Computed values

Task: estimate the ωB97M-V/C-PCM//B3LYP-D4 with no outer waters and a literature proton hydration energy result for [La(C2H5O7P2)(H2O)5] = [La(C2H4O7P2)(H2O)5]⁻ + H⁺ in aqueous solution (ligand, in any protonation state: 1-hydroxyethane-1,1-diphosphonate) (remark: the same calculation in ωB97M-V/SMD missed its lab check).
Answer: pKa at 25 °C 12.3

Task: estimate the ωB97M-V/SMD//B3LYP-D4 with 12 explicit outer waters result for the reaction [Y(C2H3O2)(H2O)6]²⁺ ⇌ [Y(C2H3O2)(OH)(H2O)5]⁺ + H⁺ in aqueous solution (ligand, in any protonation state: acetate) (remark: this method missed its lab check; the method's mean absolute error on like measurements is 1.6 log units).
Answer: pKa at 25 °C 7.7 and standard Gibbs energy of reaction at 25 °C 44.1 kJ/mol

Q: What does PBE0-D3(BJ)/SMD//B3LYP-D4 with 12 explicit outer waters give for the deprotonation of aqueous [Ga(C3H4N2)2(H2O)4]³⁺ to give [Ga(C3H4N2)2(OH)(H2O)3]²⁺ and H⁺ (ligand, in any protonation state: imidazole) (remark: the same calculation in ωB97M-V/SMD missed its lab check; the method's mean absolute error on like measurements is 2.2 log units)?
A: The pKa at 25 °C is 2.3.

Q: What does ωB97M-V/SMD//B3LYP-D4 with no outer waters and a literature proton hydration energy give for the reaction [Ru(C2H4NO2)(H2O)4]⁺(aq) ⇌ [Ru(C2H4NO2)(OH)(H2O)3](aq) + H⁺(aq) (ligand, in any protonation state: glycinate) (remark: this method missed its lab check; the method's mean absolute error on like measurements is 4.1 log units)?
A: The pKa at 25 °C is 10.8 and the standard Gibbs energy of reaction at 25 °C is 61.5 kJ/mol.